{"formula": "1T-tantalum(IV) sulfide", "case": "nanosheet, 3L", "xc": "rev-vdW-DF2", "density of states N(E) averaged over approximately EF ± 0.2 eV [states/eV per atom]": 0.493}
{"formula": "TiNbGe4", "sg": "F222", "case": "(110) surface, 6.5 Å film", "xc": "PBEsol", "density of states N(E) averaged over approximately EF ± 0.2 eV [states/eV per atom]": 0.520}
{"formula": "3R-calcium disilicide", "sg": "R3̄m", "xc": "PBEsol", "density of states N(E) averaged over approximately EF ± 0.2 eV [states/eV per atom]": 0.288, "avg. Fermi velocity vF [10⁵ m/s]": 4.058}
{"formula": "ZrTe₂ (zirconium ditelluride)", "sg": "P3̄m1", "case": "nanosheet, 1 layer thick", "xc": "PBE+rVV10L", "density of states N(E) averaged over approximately EF ± 0.2 eV [states/eV per atom]": 0.342}
{"formula": "Cu₂GeTe₃ (copper germanium telluride)", "sg": "Imm2", "xc": "PBEsol", "density of states N(E) averaged over approximately EF ± 0.2 eV [states/eV per atom]": 0.176}
{"formula": "NiFe", "sg": "R-3m", "case": "(11-20) surface, 7.4 Å film", "xc": "PBEsol", "density of states N(E) averaged over approximately EF ± 0.2 eV [states/eV per atom]": 1.049, "spin polarisation near the Fermi level [%]": -65.21, "maximum local spin moment [μ_B]": 2.886}
{"formula": "RuAl (ruthenium aluminide)", "case": "thin film exposing the (110) face, ≈12 Å thick, Al → Zr substitution at the outermost Al sites", "xc": "rev-vdW-DF2", "density of states N(E) averaged over approximately EF ± 0.2 eV [states/eV per atom]": 0.824}
{"formula": "titanium chromium nitride (TiCrN₂)", "sg": "P4/mmm", "case": "(110) surface, 8.3 Å thick", "xc": "PBE", "density of states N(E) averaged over approximately EF ± 0.2 eV [states/eV per atom]": 0.299, "spin polarisation near the Fermi level [%]": 3.40, "maximum local spin moment [μ_B]": 2.880}